RPBE on r2SCAN+rVV10 geometries predicts that an orthorhombic (Pca2_1) ZrO2(001) ferroelectric capacitor with Mo(110) electrodes at zero bias (8 cation planes thick, bcc Mo strained to fit the film, abrupt single-domain model, polarization counted from cubic fluorite, with 1/2 O removed for each outermost cation at its top interface) (remark: not checked against measurements; such voltages were far off in lab checks, mostly with the wrong sign) has a (φn^top − φn^bottom)/e at zero displacement field of -0.19 V.